Calculations on the Pt<sub>7</sub>Ru (1 1 1) surface in Fm-3m with DFT-r2SCAN yield a surface energy of 1.72 J/m². With DFT-r2SCAN, we obtain for CsCl-type GaIr a depth of absorption at 30.4 nm by TDDFT of 13.8 nm, a depth of absorption at 58.4 nm by TDDFT of 8.0 nm, a reflectance at 30.4 nm by TDDFT of 1.6 % and a reflectance at 58.4 nm by TDDFT of 18.1 %.